Calculated properties

clean Ru(0001) surface, surface Ru atom (bonded to 9 Ru, and to W of the adsorbate; 0.2 Å above the adsorbate-free surface's top heavy atom) beside the adsorbed product of the step WF5* → WF4* + F* (earlier: WF6 dissociates at its bond to F), 0.99 nm⁻² coverage
functional: RPBE ΔSCF on r2SCAN+rVV10 geometries
remark: its lab check passed, but had no case like this; the product may have lower forms
core-level Ru 3d5/2 binding energy (from the Fermi level, calibrated to one measured line): 279.98 eV
core-level Ru 3d5/2 binding-energy shift (relative to the substrate's own line): -0.02 eV